Mn2Pt3Co4 [C2/m] (-3.6% (001) biaxial strain) was studied in PBEsol+DMFT, where its largest persistent d-electron local moment in the paramagnet equals 2.973 μB and its largest instantaneous d-shell magnetic moment equals 3.301 μB. CrP2Se6 [R3] (+1.5% biaxial strain in the (0001) plane) was studied in PBEsol+DMFT, where its largest persistent d-electron local moment in the paramagnet equals 2.877 μB and its largest instantaneous d-shell magnetic moment equals 3.209 μB. Pt4CoNi3 [C2/m] was studied in PBEsol+DMFT, where its largest persistent d-electron local moment in the paramagnet equals 1.319 μB, its largest instantaneous d-shell magnetic moment equals 1.812 μB and its quasiparticle mass enhancement factor m*/mb equals 1.976. CoTi2Sb [P21/m] was studied in PBEsol+DMFT, where its largest persistent d-electron local moment in the paramagnet equals 0.136 μB, its largest instantaneous d-shell magnetic moment equals 1.645 μB and its quasiparticle mass enhancement factor m*/mb equals 1.240. Within PBEsol+DMFT, RhSrBaGe [R3m] is found to have a largest persistent d-electron local moment in the paramagnet of 0.081 μB, a largest instantaneous d-shell magnetic moment of 1.076 μB and a quasiparticle mass enhancement factor m*/mb of 1.045. Ag2CuAlSe4 [I-4] (+1.2% uniaxial strain along [001]) was studied in PBEsol+DMFT, where its largest persistent d-electron local moment in the paramagnet equals 0.024 μB, its largest instantaneous d-shell magnetic moment equals 0.402 μB and its quasiparticle mass enhancement factor m*/mb equals 1.004. Within PBEsol+DMFT, Al2Ir2FeMnTa2 [P-4m2] is found to have a largest persistent d-electron local moment in the paramagnet of 1.035 μB, a largest instantaneous d-shell magnetic moment of 1.869 μB and a quasiparticle mass enhancement factor m*/mb of 2.639. NiPtF2 [R-3m] was studied in PBEsol+DMFT, where its largest persistent d-electron local moment in the paramagnet equals 1.925 μB and its largest instantaneous d-shell magnetic moment equals 1.944 μB. Mn2Ge [P63/mmc] (+2.25% biaxial strain in the (0001) plane) was studied in PBEsol+DMFT, where its largest persistent d-electron local moment in the paramagnet equals 2.818 μB and its largest instantaneous d-shell magnetic moment equals 3.150 μB. Within PBEsol+DMFT, Cu2Co5V [I4/mmm] is found to have a largest persistent d-electron local moment in the paramagnet of 0.481 μB, a largest instantaneous d-shell magnetic moment of 1.851 μB and a quasiparticle mass enhancement factor m*/mb of 1.708. Al3Rh4Mg [Cmmm] (+0.5% (001) biaxial strain) was studied in PBEsol+DMFT, where its largest persistent d-electron local moment in the paramagnet equals 0.029 μB, its largest instantaneous d-shell magnetic moment equals 1.090 μB and its quasiparticle mass enhancement factor m*/mb equals 1.075. Within PBEsol+DMFT, Sr2CuPd3P4 [P-4m2] is found to have a largest persistent d-electron local moment in the paramagnet of 0.029 μB, a largest instantaneous d-shell magnetic moment of 0.796 μB and a quasiparticle mass enhancement factor m*/mb of 1.016. Within PBEsol+DMFT, Cu3Fe2Ge [P63/mmc] is found to have a largest persistent d-electron local moment in the paramagnet of 2.407 μB and a largest instantaneous d-shell magnetic moment of 2.655 μB. SnCuNi2 [Fm-3m] (+1% uniaxial deformation along [110]) was studied in PBEsol+DMFT, where its largest persistent d-electron local moment in the paramagnet equals 0.056 μB, its largest instantaneous d-shell magnetic moment equals 0.934 μB and its quasiparticle mass enhancement factor m*/mb equals 1.275. HfTiCoIn [P4mm] (+1% uniaxial strain along [110]) was studied in PBEsol+DMFT, where its largest persistent d-electron local moment in the paramagnet equals 0.412 μB, its largest instantaneous d-shell magnetic moment equals 1.644 μB and its quasiparticle mass enhancement factor m*/mb equals 1.341. Within PBEsol+DMFT, FeB-type MnB [Pnma] (+1.5% uniaxial deformation along [010]) is found to have a largest persistent d-electron local moment in the paramagnet of 1.161 μB, a largest instantaneous d-shell magnetic moment of 2.179 μB and a quasiparticle mass enhancement factor m*/mb of 3.008. Within PBEsol+DMFT, Ni4CoMn3 [P4/mmm] is found to have a largest persistent d-electron local moment in the paramagnet of 2.271 μB and a largest instantaneous d-shell magnetic moment of 2.854 μB. Ag2Nb [Immm] was studied in PBEsol+DMFT, where its largest persistent d-electron local moment in the paramagnet equals 0.195 μB, its largest instantaneous d-shell magnetic moment equals 1.813 μB and its quasiparticle mass enhancement factor m*/mb equals 1.170. Within PBEsol+DMFT, CrCdInBr6 [P312] is found to have a largest persistent d-electron local moment in the paramagnet of 3.176 μB and a largest instantaneous d-shell magnetic moment of 3.350 μB. VMgBr6 [R-3] (+3% (0001) biaxial strain) was studied in PBEsol+DMFT, where its largest persistent d-electron local moment in the paramagnet equals 1.217 μB, its largest instantaneous d-shell magnetic moment equals 1.884 μB and its quasiparticle mass enhancement factor m*/mb equals 2.397. InPd2Zr [P4/mmm] was studied in PBEsol+DMFT, where its largest persistent d-electron local moment in the paramagnet equals 0.021 μB, its largest instantaneous d-shell magnetic moment equals 0.768 μB and its quasiparticle mass enhancement factor m*/mb equals 1.012. Within PBEsol+DMFT, VB3 [R-3m] is found to have a largest persistent d-electron local moment in the paramagnet of 0.044 μB, a largest instantaneous d-shell magnetic moment of 1.758 μB and a quasiparticle mass enhancement factor m*/mb of 1.164. In4Pd4Co4Zr3Hf [P-43m] was studied in PBEsol+DMFT, where its largest persistent d-electron local moment in the paramagnet equals 1.052 μB, its largest instantaneous d-shell magnetic moment equals 1.632 μB and its quasiparticle mass enhancement factor m*/mb equals 2.932. Within PBEsol+DMFT, GaPt2PdSc4 [R-3m] is found to have a largest persistent d-electron local moment in the paramagnet of 0.021 μB, a largest instantaneous d-shell magnetic moment of 0.738 μB and a quasiparticle mass enhancement factor m*/mb of 1.002. CoC6N6H3 [P-31m] was studied in PBEsol+DMFT, where its largest persistent d-electron local moment in the paramagnet equals 0.032 μB and its largest instantaneous d-shell magnetic moment equals 1.260 μB. Within PBEsol+DMFT, Sr3MnN3 [P63/m] (+1% biaxial strain in the (0001) plane, other dimensions held) is found to have a largest persistent d-electron local moment in the paramagnet of 1.741 μB, a largest instantaneous d-shell magnetic moment of 2.313 μB and a quasiparticle mass enhancement factor m*/mb of 3.068. Within PBEsol+DMFT, MoTe2 [P21/m] is found to have a largest persistent d-electron local moment in the paramagnet of 0.083 μB, a largest instantaneous d-shell magnetic moment of 1.753 μB and a quasiparticle mass enhancement factor m*/mb of 1.064. Within PBEsol+DMFT, NbRuCo4 [F-43m] (+1.5% biaxial strain in the (111) plane) is found to have a largest persistent d-electron local moment in the paramagnet of 0.599 μB, a largest instantaneous d-shell magnetic moment of 1.742 μB and a quasiparticle mass enhancement factor m*/mb of 1.726. FeCo5 [Cmmm] was studied in PBEsol+DMFT, where its largest persistent d-electron local moment in the paramagnet equals 2.009 μB and its largest instantaneous d-shell magnetic moment equals 2.489 μB. TiPbSe3 [Amm2] (in the unit cell of PbHfSe3) was studied in PBEsol+DMFT, where its largest persistent d-electron local moment in the paramagnet equals 0.006 μB and its largest instantaneous d-shell magnetic moment equals 1.494 μB. Within PBEsol+DMFT, Ni6PdIr2Fe3 [Pmm2] (+2.4% (001) biaxial strain) is found to have a largest persistent d-electron local moment in the paramagnet of 2.652 μB and a largest instantaneous d-shell magnetic moment of 2.832 μB. Within PBEsol+DMFT, Mo3Nb2Ti [Cmmm] (-0.75% (010) biaxial strain) is found to have a largest persistent d-electron local moment in the paramagnet of 0.139 μB, a largest instantaneous d-shell magnetic moment of 1.768 μB and a quasiparticle mass enhancement factor m*/mb of 1.125.